Simulation summary

O at the bcc W Σ9 (114)[1-10] symmetric tilt GB, most stable interstitial site, solute coverage of 1 atom per 0.85 nm² | DFT (r2SCAN) (remark: this method missed its lab check) | segregation energy from an interstitial site in bulk W (negative if bound) -3.14 eV
O at the coincidence interface of W(001) with TiN(001), one solute atom per 0.80 nm², matched at 8:9 surface cells, rotated by 45°, TiN strained by -0.2% and -0.2% | DFT (r2SCAN) (remark: not checked against measurements; an idealized interface, with no sites tried inside the TiN) | segregation energy from an interstitial site in bulk W (negative if bound) (most stable site) -3.96 eV